Simulation summary

Task: estimate the r2SCAN result for Cu6Al5 [Cmmm].
Answer: D_calc 5.81 g cm⁻³, formation energy ΔE_cp relative to the most competing phases 86 meV per atom, atomisation energy per atom 3.91 eV per atom and electronic density of states at the Fermi level N(E_F) 0.20 per eV per atom

Task: estimate the r2SCAN result for the (111) facet of elpasolite Cs2LiLuCl6 (remark: may be polar).
Answer: surface energy σ 0.4 J/m²

Q: What does r2SCAN give for Cs8Cd8In7TiF48 [P-1]?
A: The shear modulus μ is 17 GPa and the Young's modulus E is 44 GPa.

Task: estimate the r2SCAN+rVV10 result for Li3MgPt2 [Fmmm].
Answer: E_form -0.5 eV per atom

Task: estimate the r2SCAN result for the (411) facet of Fe5Zn4 [I4/mmm].
Answer: surface energy σ 1.8 J/m²

Q: What does HSE06 give for pseudobrookite-type Sc2TiO5?
A: The calculated electronic band gap is 4.9 eV.

Task: estimate the r2SCAN+rVV10 result for the (001) facet of TlLaTiO4 [P4/nmm].
Answer: depth of the conduction band minimum below the vacuum level in semilocal DFT 2.05 eV and IE (semilocal DFT) 4.73 eV

Task: estimate the r2SCAN result for neutral Vac_S in K3SiS3 [C2/m] (S-rich growth conditions).
Answer: energy of formation 3.4 eV

Task: estimate the r2SCAN result for Gd6FeBi2 [P-62m].
Answer: maximum on-site magnetic moment 7.52 μ_B, μ_0M_s 2.05 T, magnitude of the spin polarization at the Fermi level 44 % and E(lowest non-FM order) − E(FM) -129 meV per magnetic atom

Q: What does the study of doping limits (r2SCAN+rVV10, against HSE06's band edges) give for tetragonal silicon disulfide?
A: The p-type pinning energy relative to the VBM is -0.24 eV.

Q: What does r2SCAN give for Zr6PdZn [Pm-3]?
A: The shear modulus μ is 29 GPa and the Young's modulus E is 81 GPa.

Task: estimate the r2SCAN result for Sr23CuNb4O32 [Cm] (remark: the magnetic order is undecided).
Answer: net magnetization 0.0 μB per atom

Q: What does r2SCAN+rVV10 give for MnSi8As7S8 [P1] (remark: the magnetic order is undecided)?
A: The maximum on-site magnetic moment is 3.96 μ_B, the μ_0M_s is 0.09 T and the E(lowest non-FM order) − E(FM) is -1 meV per magnetic atom.

Q: What does r2SCAN give for the (01-11) facet of Hf4Al2CN [P-3m1]?
A: The work function Φ is 4.0 eV.

Q: What does r2SCAN give for the (11-23) facet of Hf3N [R-3c]?
A: The adsorption energy of intact H2O (r²SCAN) is -1.06 eV.

Q: What does HSE06+D3 give for GaAl2N3 [Cm]?
A: The net magnetization is 0.0 μB per atom.